With DD-RSH-CAM, we obtain for Gd replacing Si in beta-Si3N4 (remark: this charge state isn't settled) a nearest-neighbour Gd–N distance, charge state +2 of 2.25 Å, an off-center displacement of Gd (charge state +2) of 2.28 Å, a nearest-neighbour Gd–N distance, charge state +1 of 2.23 Å, an off-center displacement of Gd (charge state +1) of 2.16 Å, a nearest-neighbour Gd–N distance, charge state 0 of 2.22 Å and an off-center displacement of Gd (charge state 0) of 2.16 Å.
With hybrid DFT (HSE06), we obtain for Gd on Si's site in Si2CN4 [Aea2] a nearest-neighbour Gd–N distance, charge state +3 of 2.20 Å, an off-center displacement of Gd (charge state +3) of 2.26 Å, a nearest-neighbour Gd–N distance, charge state 0 of 2.23 Å, an off-center displacement of Gd (charge state 0) of 1.03 Å, a nearest-neighbour Gd–N distance, charge state -1 of 2.24 Å and an off-center displacement of Gd (charge state -1) of 0.77 Å.